Computed values

Crystal, Space group, System, Functional, Remark, Result
monoclinic Cr3Pd7, C2/m, ferromagnetic configuration, DFT (r2SCAN), -, density of states N(E) averaged over approximately E_F ± 0.4 eV 1.026 states/eV per atom; spin polarization near the Fermi level 60.97 %; highest spin moment of any atom 3.558 μB
triclinic Hf2NbVN4, P-1, "P-1-ordered, unlike-pair fraction 80%", PBEsol+SOC, -, density of states N(E) averaged over approximately E_F ± 0.4 eV 0.273 states/eV per atom
tetragonal Fe5GaAl2, P4/mmm, -, DFT (PBEsol), -, density of states N(E) averaged over approximately E_F ± 0.4 eV 1.050 states/eV per atom; spin polarization near the Fermi level -28.07 %; highest spin moment of any atom 2.197 μB
monoclinic NbSn2PtTe8, P2/m, -, r2SCAN+D3(BJ), -, density of states N(E) averaged over approximately E_F ± 0.4 eV 0.506 states/eV per atom
triclinic C9H7Sb3, P-1, -, rVV10, -, density of states N(E) averaged over approximately E_F ± 0.4 eV 0.091 states/eV per atom
orthorhombic Ga6N3P2As, Pmm2, -, DFT (PBEsol), -, density of states N(E) averaged over approximately E_F ± 0.4 eV 0.065 states/eV per atom
Ni2Cu4Al9, P-3m1, at 15 GPa, WC, -, density of states N(E) averaged over approximately E_F ± 0.4 eV 0.214 states/eV per atom
hexagonal Mo3GaC2, P63/mmc, lattice parameters set to V3GaC2 values, mTASK, -, density of states N(E) averaged over approximately E_F ± 0.4 eV 0.581 states/eV per atom
V5Rh6Ni, Immm, -, DFT (PBEsol), -, density of states N(E) averaged over approximately E_F ± 0.4 eV 0.984 states/eV per atom
tetragonal IrMn, P4/mmm, +0.5% equibiaxial strain in (001), LDA (VWN), -, density of states N(E) averaged over approximately E_F ± 0.4 eV 1.014 states/eV per atom; highest spin moment of any atom 1.817 μB
CuGeO3, P21/c, -, DFT (r2SCAN), -, density of states N(E) averaged over approximately E_F ± 0.4 eV 0.449 states/eV per atom
rhombohedral ordered In2Se0.5S0.5, R-3m, -, AM05, -, density of states N(E) averaged over approximately E_F ± 0.4 eV 0.336 states/eV per atom
monoclinic MoSn3S4Se4, Pm, -, r2SCAN+rVV10, -, density of states N(E) averaged over approximately E_F ± 0.4 eV 0.267 states/eV per atom
monoclinic Sr3Zn6Al3SiGe2, C2, -, DFT (PBEsol), -, density of states N(E) averaged over approximately E_F ± 0.4 eV 0.245 states/eV per atom
tetragonal ordered Ba1.5Sr0.5Ti2O5, I4/mmm, -, hybrid DFT (HSE06), -, density of states N(E) averaged over approximately E_F ± 0.4 eV 0.188 states/eV per atom; spin polarization near the Fermi level 44.96 %; highest spin moment of any atom 0.194 μB
BaSrCa2Zn4Sn4, C2/m, -, BEEF-vdW, doubtful, density of states N(E) averaged over approximately E_F ± 0.4 eV 0.269 states/eV per atom
monoclinic Au7In2Ga2, C2/m, -, SOGGA, -, density of states N(E) averaged over approximately E_F ± 0.4 eV 0.284 states/eV per atom
monoclinic iron monostannide, C2/m, spin-paired calculation, DFT (PBEsol), -, density of states N(E) averaged over approximately E_F ± 0.4 eV 1.509 states/eV per atom; relative energy vs. the run started from ferromagnetic order 216.4 meV per Fe atom
orthorhombic BaAg2, Cmmm, -, BEEF-vdW, -, density of states N(E) averaged over approximately E_F ± 0.4 eV 0.444 states/eV per atom
orthorhombic K2Pd2CoS4, Fmmm, ferromagnetic configuration, DFT (PBEsol), -, density of states N(E) averaged over approximately E_F ± 0.4 eV 0.278 states/eV per atom; spin polarization near the Fermi level -79.01 %; highest spin moment of any atom 0.915 μB
monoclinic ordered Ru3Al2.5Ga1.5, Pm, lattice parameters set to Co6Al5Ga3 values, DFT (r2SCAN), -, density of states N(E) averaged over approximately E_F ± 0.4 eV 0.388 states/eV per atom
monoclinic MoReS2Te2, Cm, -, HSE03, -, density of states N(E) averaged over approximately E_F ± 0.4 eV 0.180 states/eV per atom
Ni2In-type Mn2Sn, P63/mmc, spin-paired calculation, DFT (LDA), -, density of states N(E) averaged over approximately E_F ± 0.4 eV 2.181 states/eV per atom
orthorhombic ScFeSi, Pnma, -, DFT (PBEsol), -, density of states N(E) averaged over approximately E_F ± 0.4 eV 0.981 states/eV per atom